With MACE-MPA-0 (machine-learned potential), we obtain for trigonal Al$_2$Ge$_2$Y (space group P-3m1) a formation energy from the elements of -0.43 eV per atom.

With r²SCAN, we obtain for cubic Ba$_2$GaNbO$_6$ (space group Fm-3m) a mean atomic volume of 13.1 Å^3/atom.